DFT results

## cubic Rb2Te (111)/tetragonal AgGaSe2 (103) junction
r2SCAN+rVV10 with HSE06 band edges results
valence band lineup (Rb2Te measured from AgGaSe2): 0.723 eV
conduction band lineup (Rb2Te measured from AgGaSe2): 1.85 eV

## trigonal MgO2H2 (0001)/cubic Li2O (111) junction
r2SCAN+rVV10 with HSE06 band edges results
valence band lineup (MgO2H2 measured from Li2O): -1.34 eV
conduction band lineup (MgO2H2 measured from Li2O): -1.46 eV

## Fm-3m SnTe(111) on R-3m NaHoS2(0001)
r2SCAN+rVV10 with HSE06 band edges results
remark: 4f levels left out
valence band lineup (SnTe measured from NaHoS2): 2.29 eV
conduction band lineup (SnTe measured from NaHoS2): -0.564 eV

## cubic SrTe (100)/rhombohedral RbLaO2 (10-14) junction
r2SCAN+rVV10 with HSE06 band edges results
valence band lineup (SrTe measured from RbLaO2): 1.12 eV
conduction band lineup (SrTe measured from RbLaO2): -1.43 eV

## Fm-3m NaBr(100) on Cmcm InBr(010)
r2SCAN+rVV10 with HSE06 band edges results
valence band lineup (NaBr measured from InBr): -2.60 eV
conduction band lineup (NaBr measured from InBr): 1.43 eV

## rhombohedral YOF (0001)/tetragonal CdSiAs2 (110) junction
r2SCAN+rVV10 with HSE06 band edges results
valence band lineup (YOF measured from CdSiAs2): -2.94 eV
conduction band lineup (YOF measured from CdSiAs2): 2.26 eV

## monoclinic V2O5 (001)/tetragonal CaCrO4 (100) junction
r2SCAN+rVV10 with HSE06 band edges results
valence band lineup (V2O5 measured from CaCrO4): -1.59 eV
conduction band lineup (V2O5 measured from CaCrO4): -2.32 eV

## cubic GaSb (110)/cubic RbH (110) junction, coincidence cell 3
r2SCAN+rVV10 with HSE06 band edges results
valence band lineup (GaSb measured from RbH): 3.22 eV
conduction band lineup (GaSb measured from RbH): -0.0714 eV

## Fm-3m KBr(100) on Pa-3 MgTe2(100)
r2SCAN+rVV10 with HSE06 band edges results
valence band lineup (KBr measured from MgTe2): -1.40 eV
conduction band lineup (KBr measured from MgTe2): 2.37 eV

## cubic NaCl (100)/orthorhombic PdSe2 (001) junction
r2SCAN+rVV10 with HSE06 band edges results
valence band lineup (NaCl measured from PdSe2): -2.58 eV

## 4H SiC (11-20)/tetragonal SrCu2O2 (100) junction
r2SCAN+rVV10 with HSE06 band edges results
valence band lineup (SiC measured from SrCu2O2): 0.889 eV
conduction band lineup (SiC measured from SrCu2O2): 0.937 eV

## cubic CaF2 (111)/hexagonal MgTe (10-10) junction
r2SCAN+rVV10 with HSE06 band edges results
valence band lineup (CaF2 measured from MgTe): -4.89 eV
conduction band lineup (CaF2 measured from MgTe): 1.49 eV

## cubic RbCl (100)/tetragonal InGaSb2 (100) [zincblende (110)] junction, coincidence cell 3
r2SCAN+rVV10 with HSE06 band edges results
valence band lineup (RbCl measured from InGaSb2): -3.67 eV
conduction band lineup (RbCl measured from InGaSb2): 2.51 eV

## Fm-3m CdF2(110) on P63mc ZnO(11-20), fit 3
r2SCAN+rVV10 with HSE06 band edges results
valence band lineup (CdF2 measured from ZnO): -2.18 eV
conduction band lineup (CdF2 measured from ZnO): 0.524 eV

## cubic KCl (110)/SnSe (100) (Pnma) junction, coincidence cell 2
r2SCAN+rVV10 with HSE06 band edges results
valence band lineup (KCl measured from SnSe): -2.94 eV
conduction band lineup (KCl measured from SnSe): 2.67 eV

## cubic LaAlO3 (110)/rhombohedral BiAlO3 (11-20) junction
r2SCAN+rVV10 with HSE06 band edges results
valence band lineup (LaAlO3 measured from BiAlO3): -0.195 eV
conduction band lineup (LaAlO3 measured from BiAlO3): 0.993 eV

## cubic SrTiO3 (100)/rhombohedral CdCN2 (01-12) junction
r2SCAN+rVV10 with HSE06 band edges results
valence band lineup (SrTiO3 measured from CdCN2): -0.648 eV
conduction band lineup (SrTiO3 measured from CdCN2): -0.910 eV

## tetragonal LaOCl (001)/orthorhombic LaOS (201) junction
r2SCAN+rVV10 with HSE06 band edges results
valence band lineup (LaOCl measured from LaOS): -2.79 eV
conduction band lineup (LaOCl measured from LaOS): 0.304 eV

## tetragonal ZnF2 (101)/monoclinic ZrO2 (110) junction
r2SCAN+rVV10 with HSE06 band edges results
valence band lineup (ZnF2 measured from ZrO2): -1.63 eV
conduction band lineup (ZnF2 measured from ZrO2): -0.683 eV

## tetragonal BaSrTi2O6 (100) [perovskite (110)]/cubic CdTe (110) junction
r2SCAN+rVV10 with HSE06 band edges results
valence band lineup (BaSrTi2O6 measured from CdTe): -2.29 eV
conduction band lineup (BaSrTi2O6 measured from CdTe): -0.277 eV

## trigonal HfSe2 (0001)/hexagonal ZnS (10-10) junction, coincidence cell 3
r2SCAN+rVV10 with HSE06 band edges results
valence band lineup (HfSe2 measured from ZnS): 0.457 eV
conduction band lineup (HfSe2 measured from ZnS): -1.99 eV

## cubic LiBr (100)/rhombohedral NaErS2 (10-14) junction, coincidence cell 2
r2SCAN+rVV10 with HSE06 band edges results
remark: 4f levels left out
valence band lineup (LiBr measured from NaErS2): -1.16 eV
conduction band lineup (LiBr measured from NaErS2): 1.84 eV

## tetragonal BaO2 (001)/cubic LaP (100) junction
r2SCAN+rVV10 with HSE06 band edges results
valence band lineup (BaO2 measured from LaP): -1.96 eV
conduction band lineup (BaO2 measured from LaP): 1.82 eV

## orthorhombic OsP2 (101)/orthorhombic Ba2PdF6 (100) junction
r2SCAN+rVV10 with HSE06 band edges results
valence band lineup (OsP2 measured from Ba2PdF6): 2.30 eV
conduction band lineup (OsP2 measured from Ba2PdF6): -0.343 eV

## cubic K2S (110)/hexagonal Mg3BN3 (10-10) junction
r2SCAN+rVV10 with HSE06 band edges results
valence band lineup (K2S measured from Mg3BN3): -0.615 eV
conduction band lineup (K2S measured from Mg3BN3): 0.162 eV

## Fm-3m CaF2(110) on P-31m PbSb2O6(11-20)
r2SCAN+rVV10 with HSE06 band edges results
valence band lineup (CaF2 measured from PbSb2O6): -2.97 eV
conduction band lineup (CaF2 measured from PbSb2O6): 3.31 eV

## cubic RbF (100)/tetragonal BaTiO3 (100) junction
r2SCAN+rVV10 with HSE06 band edges results
valence band lineup (RbF measured from BaTiO3): -2.60 eV
conduction band lineup (RbF measured from BaTiO3): 1.86 eV

## trigonal MgCl2 (0001)/cubic SrF2 (111) junction, coincidence cell 2
r2SCAN+rVV10 with HSE06 band edges results
valence band lineup (MgCl2 measured from SrF2): 0.262 eV
conduction band lineup (MgCl2 measured from SrF2): -1.81 eV

## Pnma YAlO3(100) on Fd-3m La2Zr2O7(110), fit 2
r2SCAN+rVV10 with HSE06 band edges results
valence band lineup (YAlO3 measured from La2Zr2O7): -0.916 eV
conduction band lineup (YAlO3 measured from La2Zr2O7): 0.893 eV

## P63/mmc WSe2(0001) on Cm AlGa3N4(010) [wurtzite (11-20)]
r2SCAN+rVV10 with HSE06 band edges results
valence band lineup (WSe2 measured from AlGa3N4): 1.27 eV
conduction band lineup (WSe2 measured from AlGa3N4): -1.05 eV

## cubic AlP (110)/monoclinic GdTaO4 (010) junction, coincidence cell 2
r2SCAN+rVV10 with HSE06 band edges results
remark: 4f levels left out
valence band lineup (AlP measured from GdTaO4): 3.71 eV
conduction band lineup (AlP measured from GdTaO4): 0.377 eV

## cubic Rb2O (100)/orthorhombic Rb2S3 (010) junction
r2SCAN+rVV10 with HSE06 band edges results
valence band lineup (Rb2O measured from Rb2S3): 0.439 eV
conduction band lineup (Rb2O measured from Rb2S3): 0.790 eV